Computed values

When the (101) surface of In2AsSb (space group P4/nmm) (8.5 Å film) is calculated with TASK (remark: doubtful), the vacuum work function is 3.87 eV.